At the PBEsol level, tetragonal Sc2Zn [No. 139] shows a density of states within about 0.2 eV of the Fermi level of 1.418 states/eV per atom, a mean Fermi velocity of 1.841 10⁵ m/s, a shear modulus (Hill average) of 41.69 GPa, a Young's modulus (Hill average) of 104.3 GPa, an elastic constant C11 of 108.8 GPa and an elastic constant C12 of 44.83 GPa.
According to PBEsol, hexagonal Cu3P [No. 194] has a density of states within about 0.2 eV of the Fermi level of 0.079 states/eV per atom, an elastic constant C11 of 169.1 GPa, an elastic constant C12 of 183.9 GPa, an elastic constant C13 of 83.51 GPa, an elastic constant C33 of 285.3 GPa and an elastic constant C44 of 28.00 GPa.
According to optB88-vdW, rhombohedral Al2ZrN2 [No. 166] (lattice parameters set to Sc2ZrN2 values) has a density of states within about 0.2 eV of the Fermi level of 0.236 states/eV per atom.
According to rSCAN, tetragonal TiRuAl6 [No. 123] has a density of states within about 0.2 eV of the Fermi level of 0.373 states/eV per atom.
According to mBEEF, orthorhombic V5Ge [No. 65] (external pressure of 10 GPa) has a density of states within about 0.2 eV of the Fermi level of 0.830 states/eV per atom.
At the PBEsol level, Sc2C [Pnnm] shows a density of states within about 0.2 eV of the Fermi level of 1.119 states/eV per atom, a Drude plasma energy (mean over directions) of 1.583 eV, a resistivity times mean free path, ρλ (mean over directions) of 25.52 10⁻¹⁶ Ω m² and an energy relative to the R-3m structure of 80.40 meV/atom.
At the LDA level, orthorhombic AuIn3 [No. 25] shows a density of states within about 0.2 eV of the Fermi level of 0.418 states/eV per atom and a mean Fermi velocity of 12.52 10⁵ m/s.
According to r2SCAN-L, tetragonal W5NbRh2 [No. 115] has a density of states within about 0.2 eV of the Fermi level of 1.180 states/eV per atom.
At the mBEEF level, trigonal PbSi2CGe2 [No. 156] (+3% (11-20) biaxial strain) shows a density of states within about 0.2 eV of the Fermi level of 0.047 states/eV per atom, an energy relative to the unstrained cell of 19.57 meV/atom and a mean in-plane stress, positive in tension of 5.136 GPa.
According to PBEsol, rhombohedral Si5Ge3Sn2 [No. 160] has a density of states within about 0.2 eV of the Fermi level of 0.079 states/eV per atom, a shear modulus (Hill average) of 40.40 GPa, a Young's modulus (Hill average) of 101.5 GPa, an elastic constant C11 of 124.1 GPa, an elastic constant C12 of 47.77 GPa and an elastic constant C13 of 32.84 GPa.
According to OFR2, tetragonal LaCuZnGa2 [No. 119] has a density of states within about 0.2 eV of the Fermi level of 0.391 states/eV per atom.
According to AM05, rhombohedral GeSi8C [No. 160] (+1.5% (10-10) biaxial strain) has a density of states within about 0.2 eV of the Fermi level of 0.074 states/eV per atom.